Simulation summary

When Ba substituting for K (Ba_K) (site 2 of 2) in K₂PbHgCl₆ (R3) (1 in 6) is calculated with GGA-PBEsol, the substitutional energy is -1.75 eV.